DFT results

With PBEsol, we obtain for Sc2InN3 (P-3m1) (remark: doubtful: it includes the strain energy of another functional's geometry) a relative energy vs. the C2/m ordering with 50% heteroatomic pairs of -10.94 meV/atom.

Calculations on AlSc2N3 (C2/m) with PET-MAD-S 1.6 (machine-learned potential) yield a relative energy vs. the C2/m ordering with 50% heteroatomic pairs of -53.12 meV/atom.